DFT (PBEsol) predicts that the PrAl2Si2(10-13) surface (#164) has an E_surf of 1.00 J/m^2.
DFT (r2SCAN) gives the ordered Mg0.5Hg0.25Cd0.25S(110) surface (#121) (remark: perhaps lowered by a distortion) an E_surf of 0.60 J/m^2.
r²SCAN+rVV10 predicts that the La2BiN(001) surface (#129) has an E_surf of 0.45 J/m^2.
DFT (r2SCAN) gives the ordered Sn0.5Ge0.5S(011) surface (#26) an E_surf of 0.26 J/m^2.
r²SCAN+rVV10 gives the Cu2CdGeTe2S2(100) surface (#5) an E_surf of 0.44 J/m^2.
r²SCAN+rVV10 predicts that the (10-10) surface of BaZnOTe (P63mc) has an E_surf of 0.51 J/m^2.
DFT (r2SCAN) gives the Zr4SiAs(211) surface (#124) an E_surf of 1.90 J/m^2.
DFT (r2SCAN) gives the LiHgAsO4(301) surface (#82) an E_surf of 0.40 J/m^2.
r²SCAN+rVV10 predicts that the Ga2GeI8(11-1) surface (#12) has an E_surf of 0.21 J/m^2.
r²SCAN+U gives the Cu2NiSiO5(110) surface (#12) an E_surf of 1.02 J/m^2.
r²SCAN+rVV10 gives the (01-12) surface of Ag3SnTe3 (R-3) an E_surf of 0.42 J/m^2.
r²SCAN+rVV10 predicts that the AgCu2GeTe4(111) surface (#121) has an E_surf of 0.55 J/m^2.